DFT results

When a selenium monovacancy ($\mathrm{V_{Se}}$) in cubic ZnSe (lowest-energy configuration for each charge state) is calculated with HSE06 (remark: not checked against measurements), the change in formation energy at a hydrostatic volume change of -1.5% (charge 0) is -145 meV, the change in formation energy at a hydrostatic volume change of +1.5% (charge 0) is 127 meV, the change in formation energy at -2% biaxial strain in the (001) plane in the most favourable orientation (charge 0) is -180 meV, the change in formation energy at +2% biaxial strain in the (001) plane in the most favourable orientation (charge 0) is 127 meV, the change in formation energy at -1% strain under uniaxial stress along [110] in the most favourable orientation (charge 0) is -67 meV and the change in formation energy at +1% strain under uniaxial stress along [110] in the most favourable orientation (charge 0) is 10 meV.

We ran HSE06 on a strontium–carbon defect pair ($\mathrm{Sr_{Hf}}$–$\mathrm{C_{O}}$) in ordered Hf$_{0.5}$Zr$_{0.5}$O$_2$ (Pc, monoclinic) (ordered phase of the alloy, minimum-energy defect configuration at each q) (remark: not checked against measurements) and found that its change in formation energy at a hydrostatic volume change of -1.5% (charge -2, Fermi level at the valence band top) is 373 meV, its change in formation energy at a hydrostatic volume change of +1.5% (charge -2, Fermi level at the valence band top) is -354 meV, its change in formation energy at -2% biaxial strain in the (001) plane (charge -2, Fermi level at the valence band top) is 402 meV, its change in formation energy at +2% biaxial strain in the (001) plane (charge -2, Fermi level at the valence band top) is -388 meV, its change in formation energy at -1% strain under uniaxial stress along [100] (charge -2, Fermi level at the valence band top) is 70 meV and its change in formation energy at +1% strain under uniaxial stress along [100] (charge -2, Fermi level at the valence band top) is -68 meV.